First-principles data

At the PBEsol level, O at the Σ11 (113)[1-10] symmetric tilt grain boundary in bcc Mo (one solute atom per 0.99 nm²) (remark: only its sign in r2SCAN was checked against measurements) shows a Rice-Wang ΔW_sep per solute, most favorable free-surface site on either side of the fracture (< 0 embrittling) of -1.64 eV.

At the r2SCAN level, an In atom (bonded to 4 O and 1 H; to 5 O without the defect; 2.17 Å from the defect) at an O vacancy holding one H (charge +1; as H on metal; the missing O was bonded to 4 In; nearest metals In at 2.1 Å, In at 2.2 Å, In at 2.8 Å, Zn at 3.2 Å and In at 3.2 Å) in amorphous In-Zn mixed oxide with a molar In-to-Zn ratio of 1:1 (remark: such values missed their lab check, which had only other elements; a learned potential made the glass; includes a lasting rearrangement of the glass; the sign means little, as η is near 1) shows a quadrupole coupling constant C_Q of ¹¹⁵In of 199 MHz and a ηQ of 0.92.

According to a collision-limit estimate on ωB97M-V//PBE0-D3(BJ) with Lindemann falloff, the gas-phase reaction TaCl4 → TaCl3 + Cl (remark: not checked against measurements; spin-contaminated; a ground state's spin is unsure) has a log10(k_max / s⁻¹) at 300 °C in 100 Pa N2, with k_max an upper bound on the rate constant of -21.8.

At the r2SCAN level, an O atom (bonded to 3 In and 1 Zn; 3.27 Å from the defect) at an O vacancy (charge 0; the missing O was bonded to 1 In and 3 Zn; nearest metals In at 1.3 Å, Zn at 1.7 Å, Zn at 2.4 Å, Zn at 2.6 Å and Zn at 3.5 Å) in amorphous In-Zn mixed oxide with a molar In-to-Zn ratio of 1:2 (remark: such values missed their lab check; a learned potential made the glass) shows a C_Q(¹⁷O) of -1.42 MHz and a ηQ of 0.55.

At the HSE06-D3(BJ)//r2SCAN+rVV10 level, the ligand transfer F* + BBr3 → Br* + BFBr2, which hands Br to a top Si atom (originally bonded to 3 O and 1 F) on α-cristobalite SiO2(101) with 4.9 F atoms per nm² (1.63 nm² supercell) (remark: r2SCAN+rVV10 missed its lab check on barriers) shows an activation energy from the adsorbed state of 1.41 eV, a transition-state energy relative to the separated reactants of 0.98 eV, a transition-state energy relative to the adsorbed products of 1.52 eV and a highest overall barrier between any state and a later state, with the desorption step counted of 1.41 eV.

At the HSE06 level, Hf2Pd2In (P4/mbm) (remark: not checked against measurements; the lattice has imaginary phonons at 295 K in one or more functionals) shows a ρ₀λ product along a (constant mean free path approximation) of 34.9 ×10⁻¹⁶ Ω m², a product of bulk resistivity and electron mean free path for current along c, with constant mean free path of 8.08 ×10⁻¹⁶ Ω m² and a product of bulk resistivity and electron mean free path, averaged over current directions, with constant mean free path of 16.6 ×10⁻¹⁶ Ω m².

At the r2SCAN level, an O atom (bonded to 1 Ga and 2 Zn at 1.81 to 2.02 Å) in amorphous multicomponent oxide with In, Ga and Zn cations in a mole ratio of 1:3:2 (quenched sample no. 3, free of defects) (remark: such values missed their lab check; a learned potential made the glass) shows a C_Q(¹⁷O) of 3.42 MHz and a ηQ of 0.88.

At the HSE06 ΔSCF on r2SCAN+rVV10 geometries level, a C atom (bonded to H, N and C; one of 2 alike) of intact adsorbed pyridine on clean p(2×2)-reconstructed Si0.5Ge0.5(100) surface with asymmetric dimers (coverage = 0.82/nm2) (remark: not checked against measurements; one random arrangement of the alloy; less sure, as electrons probably drifted into a level that the hole pulls down) shows a core-level C 1s binding-energy shift (relative to C bonded to H, N and C in gaseous pyridine) of -0.36 eV.

According to r2SCAN+rVV10, La-doped tetragonal (P42/nmc) Hf0.5Zr0.5O2 with La on 6.25% of cation sites and compensating vacancies on 1.56% of O sites (in-plane lattice fixed to the polar phase's (111) plane at +2% biaxial strain, most stable orientation of this phase, one Hf15Zr15La2O63 special quasirandom structure) (remark: the tetragonal cell is distorted, and is tetragonal only on average) has a CN_eff(O) of 3.2 and a mean bond length around O of 2.144 angstrom.

According to ωB97X-D3(BJ), the transition state of the gas-phase ligand exchange SiH3N(CH3)2 + Al(CH3)2Cl → SiH2ClN(CH3)2 + AlH(CH3)2 (singlet path) has a d(Si–H) of the breaking bond of 1.88 angstrom, a Mayer bond order of the scissile silicon–hydrogen bond of 0.33, a d(Al–Cl) of the breaking bond of 2.33 angstrom, a Mayer bond order of the scissile aluminum–chlorine bond of 0.54, a length of the forming Si–Cl bond of 2.25 angstrom and a Mayer bond index for the forming Si-Cl bond of 0.71.

At the r2SCAN level, a Ga atom (bonded to 4 O; 3.88 Å from the defect) at an O vacancy (charge 0; the missing O was bonded to 1 Ga and 3 Zn; nearest metals Zn at 1.5 Å, Ga at 1.7 Å, Zn at 2.0 Å, Zn at 3.1 Å and Zn at 3.2 Å) in amorphous Ga-Zn mixed oxide with a molar Ga-to-Zn ratio of 1:2 (remark: such values missed their lab check; a learned potential made the glass) shows a C_Q(⁷¹Ga) of 17.3 MHz and a ηQ of 0.58.

According to optB88-vdW on rev-vdW-DF2 geometries, an ordered monolayer of the phosphonic acid C12H27O3P (R-PO(OH)2 → RPO3H* + H*, R = dodecyl, H* on a surface anion) on pristine (001) facet of monoclinic-phase HfO2 (surface density 2.53 molecules per nm², 2 in each cell) (remark: this kind of calculation missed its lab check; such changes were mostly too negative; protons moved, so the layer isn't quite the equation's product; includes a rearrangement of the surface) has a vacuum level shift ΔE_vac on coating, excluding band bending of -2.03 eV.

According to transition-state theory on HSE06-D3(BJ)//r2SCAN+rVV10, the ligand transfer F* + SiCl4 → Cl* + SiFCl3, which hands Cl to a top Ga atom (originally bonded to 3 F and 2 O; already with 1 Cl in place of as many F) on fluorinated β-Ga2O3(010), with 11.6 F per nm² (1.37 nm² cell) (remark: r2SCAN+rVV10 missed its lab check on barriers; a lower path may exist; the surface is metastable, as it has a lower form) has a log10 of the rate in s⁻¹ at which a free site reacts over the barrier with the gas at 1 Torr, 150 °C of -8.0, a log10 of the rate in s⁻¹ at which a free site reacts over the barrier with the gas at 1 Torr, 250 °C of -6.2, a log10 of the rate in s⁻¹ at which a free site reacts over the barrier with the gas at 1 Torr, 350 °C of -5.0, a log10 of the surface reaction rate constant in s⁻¹ at 150 °C, from the adsorbed state of -3.4, a log10 of the surface reaction rate constant in s⁻¹ at 250 °C, from the adsorbed state of -0.3 and a log10 of the surface reaction rate constant in s⁻¹ at 350 °C, from the adsorbed state of 1.8.

According to optB88-vdW//rev-vdW-DF2, the reaction RhH(CO)4(g) → Rh(s) + 4 CO(g) + 1/2 H2(g) (remark: this method missed its lab check, putting depositions too far uphill) has an electronic reaction energy ΔEr of 2.16 eV, a ΔG_rxn (200 °C, each gas at 1 bar) of -0.24 eV, a ΔG_rxn (300 °C, each gas at 1 bar) of -0.69 eV and a ΔG_rxn (400 °C, each gas at 1 bar) of -1.14 eV.

According to r2SCAN, an added Ag atom in a-Na2Si2O5 (q = -1, average of the lowest-energy sites of the cells) (remark: this method missed its lab check; a learned potential made the glass) has a shortest Ag–X distance (X = any atom) of 2.71 angstrom.

According to HSE06 ΔSCF on r2SCAN geometries, the Al(Mg) defect in rocksalt MgO (charge +1, atom: Mg with 6 O at 2.09 to 2.26 Å, 4.2 Å from the defect) (remark: such values missed their lab check, which had only other elements; the frozen core may make Mg's shifts 10 to 20% too large) has a Mg 2p BE shift vs. pristine crystal of 0.49 eV.